formula & space group & system & method & remark & result \\
\hline
Zr adatom on the C49 ZrSi$_{2}$(021) slab terminated by a layer of Si atoms & - & ideal truncation of the bulk crystal & RPBE + transition-state theory with r²SCAN vibrations & the same calculation in r2SCAN missed its lab check on pure metals' adatoms; a lower form of the defect may exist; uses lower magnetic states in which it wasn't relaxed; another, rearranged cut of this plane is lower; this ideal face wouldn't be stable in equilibrium & log10 of the defect's own diffusion coefficient in cm²/s at 300 °C (along [100]) -13.1; log10 of the surface mass-transport diffusivity δD in cm³/s at 100 °C (along [100], stoichiometric crystal) -51.1; log10 of the surface mass-transport diffusivity δD in cm³/s at 300 °C (along [100], stoichiometric crystal) -36.5; log10 of the surface mass-transport diffusivity δD in cm³/s at 400 °C (along [100], stoichiometric crystal) -32.4 \\
the reaction Si2H6* → 2 SiH3* on Si-terminated tetragonal MoSi2(112) precovered with 16.9 Si per nm² & - & 1.24 nm² cell & r²SCAN+rVV10//rev-vdW-DF2 & the same calculation in rev-vdW-DF2 missed its lab check on clean surfaces' barriers; the surface itself rearranges; the layer rearranges into a lower form than its reference; the layer has a lower arrangement that the search missed; counts from the reactant's rearranged layer & activation barrier from the adsorbed reactant 0.87 eV; reverse activation barrier from the separately adsorbed products 2.52 eV \\
wz-Al$_{0.67}$Sc$_{0.33}$N:Mg,Ti with 4.17% Mg and 4.17% Ti as percentages of all cation sites & - & fully relaxed Al$_{28}$Sc$_{16}$Ti$_{2}$Mg$_{2}$N$_{48}$ supercell, one special quasi-random structure & DFT-HSE06 & the same calculation in r2SCAN+rVV10 missed its lab check & electromechanical coupling kt² 24.4 % \\
cobalt disilicide (CoSi$_{2}$) & Fm$\bar{3}$m, No. 225 & Ti at an interstitial site & DFT-r2SCAN & - & relaxation volume (192-site supercell) 12.6 Å³; distance from the defect atom to the nearest Si atom 2.48 Å; Bader charge of the Ti defect atom 1.29 e \\
second transition state in the aqueous cleavage of the Si-C bond of Si(OH)3-CH2SiH3 (a cluster model of SiC or SiCO) by F⁻ & - & 1 further explicit water, etchant at 1 mol/L, associative path; at this point: Si-C breaks and H transfer & ωB97M-V/SMD//B3LYP-D4 & - & Si-C Wiberg bond order (bond to the leaving group) 0.14; intrinsic atomic orbital charge on the central Si 1.96 e; intrinsic atomic orbital charge on the leaving C -1.23 e \\
gas-phase dissociative electron attachment e⁻ + Ga(O)Me → GaO + CH3⁻ & - & - & ωB97M-V//ωB97X-D3(BJ) & not checked against measurements & thermochemical threshold energy at 0 K 2.82 eV \\
aqueous conversion of [CeCl2(H2O)7]⁺ (capped square antiprismatic, doublet) to [CeCl2(H2O)6]⁺ (square antiprismatic, doublet) & - & liquid water as the balancing species & PBE0-D3(BJ)/SMD//B3LYP-D4 with no outer waters & not checked against measurements & standard Gibbs energy change at 25 °C -1.6 kJ/mol \\
Nb substituting for one Ni atom at a depth of 3.8 Å in Si-terminated NiSi$_{2}$(111) & - & - & rev-vdW-DF2 & a whole plane shifted sideways, so it may depend on the slab's size & height of Nb above the clean surface's top atoms -3.56 Å; displacement of Nb from the lattice site 0.25 Å; distance from Nb to the nearest Si 2.50 Å; Bader charge of Nb 0.63 e; largest displacement of a host atom 0.62 Å \\